Simulation summary

| compound | functional | smallest distance between two Os atoms [Å] |
|---|---|---|
| [1-210](30-34) symmetric tilt GB (tilt axis, then GB plane) in hcp Os | r2SCAN meta-GGA | 2.34 |